DFT results

Compound, Space group, System, Theory, Remark, Work function Φ [eV], expt.
Ni3Al4, "C2/m, monoclinic", "(001) facet, 13.6 Å thick film", vdW-DF2, -, 4.23, -
δ′-Ti2N, I41/amd, "(001) surface, 8.8 Å film", optB86b-vdW, -, 3.76, -
SrHfTe6, "Amm2, orthorhombic", "2D form, 1L nanosheet", LDA+SOC, doubtful, 4.58, -
AgAuCuSn, "P3m1, trigonal", "(11-20) facet, 6.3 Å thick film", r2SCAN, -, 4.35, -
ZrWN2, "P-6m2, hexagonal", "(11-20) facet, 7.3 Å thick film", r2SCAN, -, 2.74, -
D022 TaAl3, -, "(100) facet, 9.7 Å thick film", PBE, -, 4.37, "TaAl3 (phase not stated): work function 3 eV (1500 K, approximate)"
AgCrS2, "R3m, rhombohedral", "(11-20) facet, 3.5 Å thick film", PBEsol, -, 4.81, -
LuN, -, "thin film exposing the (001) face, thickness ≈ 10 Å, La substituted for the outermost Lu", PBEsol, doubtful, 1.04, -
AgAl3, "R-3m, rhombohedral", "(010) facet, 8.7 Å thick film", PBEsol, -, 4.06, -
GeAsSe, -, "Ga_Ge (site 2 of 2) in a sheet, 1-in-8 replacement", PBEsol, -, 5.64, -
NbV, -, "thin film exposing the (010) face, slab thickness ca. 14 Å, Miller indices {110} referred to the underlying cubic lattice", PBEsol, -, 4.56, -
Ta2Nb2CN3, C2/m, "(010) surface, 4.5 Å film", PBE, -, 4.08, -
Al2InN3, P-3m1, "(10-10) surface, 10.5 Å film", PBE+D3(BJ), -, 4.50, -
MnP-type NiSi, -, "(001) facet, 8.3 Å thick film", RPBE, -, 4.15, NiSi (Pnma): work function 4.84 eV
Mg5Ge, "R32, rhombohedral", "(10-10) facet, 9.4 Å thick film", PBE, -, 3.54, -
NaTl-type LiZn, Fd-3m, "(111) surface, 3.5 Å film", PBEsol, -, 3.78, -
HfN, "P63/mmc, hexagonal", "(10-10) facet, 5.4 Å thick film", PW91, -, 3.31, HfN (Fm-3m): work function 3.7 eV
Na2MgSn, "P63/mmc, hexagonal", "(10-10) facet, 8.7 Å thick film", PBE, -, 2.71, -
TiCoSi, "Pnma, orthorhombic", "(100) facet, 9.2 Å thick film", r2SCAN, -, 4.91, -
Ta2TiC3, "P-3m1, trigonal", "(10-10) facet, 5.4 Å thick film", PBEsol, -, 4.49, -
PdNi2, "P-3m1, trigonal", "(11-20) facet, 6.6 Å thick film", revPBE, -, 4.40, -
B2CTe, "P3m1, trigonal", "2D form, 5-layer", r2SCAN, doubtful, 2.98, -
bcc Nb, -, "(111) facet, 4.8 Å thick film", PBE, -, 3.66, "work function 4.36 eV (bcc, single crystal, (111) face)"
PdTe, -, "thin film exposing the (11-20) face, thickness ≈ 10 Å, Ni substituted for the outermost Pd", PBEsol, -, 4.70, -
WMo3, "Cmmm, orthorhombic", "(010) facet, 4.4 Å thick film", LDA, -, 4.74, -
MgAl4, "C2/m, monoclinic", "(001) facet, 6.2 Å thick film", PBEsol, -, 4.28, -
C40 CrSi2, "P6222, hexagonal", "(0001) facet, 8.4 Å thick film", PBEsol, -, 4.29, CrSi2 (P6222): work function 3.9 eV (approximate mid-value of reported values)
IrPd, "R-3m, rhombohedral", "(10-11) facet, 9.5 Å thick film", PBE, -, 5.10, -
L10 MnGa, -, "(110) facet, 11.3 Å thick film", PBE, -, 4.45, -
Fe3Ge, "Pm-3m, cubic", "(111) facet, 4.1 Å thick film", PBE, -, 4.69, -
Ge2PbC3, "P3m1, trigonal", "2D form, 2-layer", LDA, doubtful, 4.32, -
Fe2SSe, P4mm, "sheet, 3 layers", PBE, doubtful, 4.32, -